DFT results

r2SCAN+rVV10 run on otherwise uncovered silicon (001) surface with 2×1 periodicity, reaction SiH2* → SiH* + H* (decomposition of an adsorbed fragment; the group's H moves to a surface Si atom that is bonded to its site) bridging neighbouring atoms of two dimers in one row (Si and Ge), 2.36 nm² slab cell finished: H-Si distance at the transition state (a bond that the reaction forms) = 1.65 Å, Si-H distance at the transition state (a bond that the reaction breaks) = 1.88 Å, lower bound on the transition state's imaginary frequency = 263 cm-1
r2SCAN+rVV10 run on Cl-covered Si(001)-2×1, strained by −1.5% in its plane, reaction GeH4(g) + Cl* → H* + GeH3Cl(g) (exchange with a surface group; the two bonds swap partners) at a surface Si atom, 2.29 nm² cell finished: H-Si distance at the transition state (a bond that the reaction forms) = 1.59 Å, Ge-Cl distance at the transition state (a bond that the reaction forms) = 2.58 Å, H-Ge distance at the transition state (a bond that the reaction breaks) = 1.87 Å, Si-Cl distance at the transition state (a bond that the reaction breaks) = 2.42 Å, lower bound on the transition state's imaginary frequency = 300 cm-1
r2SCAN+rVV10 run on α-cristobalite SiO2(101) with a single-silanol density of 4.9 nm⁻², reaction O-H* + Si2Cl6 → O-SiCl3* + SiHCl3 (first ligand exchange; SiCl3 = trichlorosilyl), periodic cell with a 1.63 nm² cross section finished: H-Si distance at the transition state (a bond that the reaction forms) = 2.22 Å, Si-O distance at the transition state (a bond that the reaction forms) = 1.75 Å, O-H distance at the transition state (a bond that the reaction breaks) = 1.04 Å, Si-Si distance at the transition state (a bond that the reaction breaks) = 3.01 Å, lower bound on the transition state's imaginary frequency = 298 cm-1
r2SCAN+rVV10 run on otherwise hydrogen-covered 4H-SiC(11-20), reaction C2H5* → H* + C2H4(g) (β-hydride elimination; the group's β H atom goes to the Si atom that bore the alkyl) at two bonded surface atoms (Si-C2H5 and C-H), 1.07 nm² slab cell finished: H-Si distance at the transition state (a bond that the reaction forms) = 1.63 Å, C-H distance at the transition state (a bond that the reaction breaks) = 1.29 Å, Si-C distance at the transition state (a bond that the reaction breaks, shorter of two) = 2.63 Å, Si-C distance at the transition state (a bond that the reaction breaks, longer of two) = 2.96 Å, lower bound on the transition state's imaginary frequency = 1225 cm-1